Within DFT (PBEsol), BiIn(100) in P4/nmm (12.2 Å thick film) is found to have an average nearest-neighbor distance of 3.099 angstrom, a film thickness measured between the outermost atomic centers of 9.682 angstrom and a minimum nearest-neighbour distance of 3.058 angstrom.

Zn6Se3Te2S in P1 was studied in DFT (PBEsol), where its B0 equals 67 GPa.

In experiments on the (110) surface of GaSb (F-43m), the ionisation energy is 4.76 eV (single crystal, (110) face, photoelectric threshold). zinc blende GaSb(110) in F-43m (13.2 Å thick film) was studied in TPSS, where its ionization potential equals 4.48 eV.

AuInSb2(11-20) in P3m1 (4.3 Å thick film) was studied in DFT (PBEsol), where its average nearest-neighbor distance equals 2.662 angstrom, its film thickness measured between the outermost atomic centers equals 3.487 angstrom and its minimum nearest-neighbour distance equals 2.618 angstrom.

Within r2SCAN meta-GGA, C2Ge2Si5Sn in R3m is found to have a heat of formation of 0.47 eV atom⁻¹.

Within DFT-LDA, CuPt-ordered AlAs2Ga in R3m (remark: doubtful: it includes the strain energy of another functional's geometry) is found to have a heat of formation of -0.37 eV atom⁻¹.

Within DFT (PBE), Al4Ba in Immm (-3% biaxial strain in the (100) plane) is found to have a near-Fermi-level density of states (DOS, window half-width ≈ 0.4 eV) of 0.288 states/eV per atom.

Within rVV10, the neutral V_{Te} defect (site 2 of 3) in Mo2SeTe3 in P3m1 (24-site supercell) (remark: doubtful) is found to have a net spin magnetic moment per cell of 0.125 Bohr magnetons and a maximum local spin moment of 0.039 Bohr magnetons.

Bi4Gd3LaPt4 in P-43m was studied in DFT (PBE), where its highest Γ-point phonon frequency of the simulation cell equals 145.2 cm-1, its maximum local spin moment equals 6.953 Bohr magnetons and its ΔE_mix vs. F-43m GdPtBi and F-43m LaPtBi equals 4.977 meV/atom.

NbO5Ta in P1 was studied in DFT (PBEsol), where its ΔE_mix vs. Cm Ta2O5 and Cm Nb2O5 equals 4.617 meV/atom.

PdPtSTe in Pmm2 was studied in DFT-LDA (remark: doubtful), where its near-Fermi-level density of states (DOS, window half-width ≈ 0.4 eV) equals 0.254 states/eV per atom.

Ge3S7SeSn in P3m1 was studied in PBEsol+D3 (remark: doubtful: it includes the strain energy of another functional's geometry), where its ΔE_mix vs. P3m1 Sn4S7Se and P3m1 Ge4S7Se equals 23.12 meV/atom.

Within DFT (PBE), MgSb2 in P21/m is found to have a near-Fermi-level density of states (DOS, window half-width ≈ 0.2 eV) of 0.323 states/eV per atom.

C2Ge2Si3Sn in P3m1 was studied in PET-OMat-S (machine-learned potential), where its lowest zone-center optical phonon frequency (negative if imaginary) equals 40.46 cm-1.

Ge2Pt3 in Cmcm was studied in MACE-MPA-0 (machine-learned potential), where its heat of formation equals -0.44 eV atom⁻¹.

As measured, MoO2 (P42/mnm) has a formation enthalpy of -130 kcal/mol (tetragonal, TiO2 type, 298 K). Within DFT-LDA, rutile MoO2 in P42/mnm is found to have a heat of formation of -2.32 eV atom⁻¹.